Simulation summary

Calculations on an I atom (in I3Ti; bonded to Ti, and to Rh of the surface) of reacted TiI4 (split into I3Ti (on Rh) and I (on Rh)) on clean (111) surface of rhodium (coverage = 1.01/nm2) with RPBE ΔSCF on r2SCAN+rVV10 geometries (remark: its lab check passed, but had no case like this; other products may be lower) yield an I 3d5/2 BE (vs. E_F, one-point calibration to experiment) of 619.54 eV.
Calculations on an I atom (bonded to Si, and to Si and Co of the surface; one of 2 alike) of intact adsorbed SiI4 on (111)-oriented CoSi2 with a bare surface ending in the atomic planes Si, Co, Si (coverage = 0.91/nm2) with RPBE ΔSCF on r2SCAN+rVV10 geometries (remark: its lab check passed, but had no case like this; at best metastable, as a reacted form is lower) yield an I 3d5/2 BE (vs. E_F, one-point calibration to experiment) of 619.80 eV.
Calculations on an I atom (bonded to In of the surface) of reacted SiH2I2 (split into H2ISi (on As) and I (on In)) on clean In0.5Ga0.5As(110) (coverage = 0.69/nm2) with r2SCAN ΔSCF on r2SCAN+rVV10 geometries (remark: its lab check passed, but had no case like this; the alloy is an ordered stand-in; other products may be lower) yield a BE(I 3d5/2) relative to E_vac of the surface prior to adsorption (single-line experimental calibration) of 623.75 eV.
Calculations on an I atom (bonded to Cu of the surface) of reacted SiH2I2 (split into H2ISi (on Cu and O) and I (on Cu)) on clean Cu2O(111) (coverage = 0.81/nm2) with r2SCAN ΔSCF on r2SCAN+rVV10 geometries (remark: its lab check passed, but had no case like this; another termination may be more stable; the surface is metastable, as it has a lower form; includes a rearrangement of the slab; other products may be lower) yield a BE(I 3d5/2) relative to E_vac of the surface prior to adsorption (single-line experimental calibration) of 624.34 eV.
Calculations on an I atom (bonded to Ti, and to 2 Ni of the surface) of intact adsorbed TiI4 on NiSi(010) (clean surface, Pnma indexing, b = shortest axis) (coverage = 0.89/nm2) with RPBE ΔSCF on r2SCAN+rVV10 geometries (remark: its lab check passed, but had no case like this; the thin slab distorts; the surface is metastable, as it has a lower form; partly dissociated, with a bond stretched by over 18%; at best metastable, as a reacted form is lower) yield an I 3d5/2 BE (vs. E_F, one-point calibration to experiment) of 619.57 eV.
Calculations on an I atom (bonded to Ti, and to Ru of the surface; one of 2 alike) of intact adsorbed TiI4 on bare Ru(0001) (coverage 0.99 per nm²) with PBEsol ΔSCF on r2SCAN+rVV10 geometries (remark: its lab check passed, but had no case like this; partly dissociated, with a bond stretched by over 18%; at best metastable, as a reacted form is lower) yield an I 3d5/2 BE (vs. E_F, one-point calibration to experiment) of 619.66 eV.
With r2SCAN ΔSCF on r2SCAN+rVV10 geometries, we obtain for an I atom (in I2Si; bonded to Si; one of 2 alike) of the adsorbed product of the step O-H* + O-SiI3* → (O)2SiI2* + HI (earlier: SiI4 binds at O-H and loses I as HI) on non-crystalline SiO2 carrying 4.1 OH per nm² of surface (coverage = 0.69/nm2) (remark: its lab check passed, but had no case like this; one small patch, and a learned potential made the glass; the surface is metastable, as it has a lower form; the product may have lower forms) a BE(I 3d5/2) relative to E_vac of the surface prior to adsorption (single-line experimental calibration) of 626.24 eV.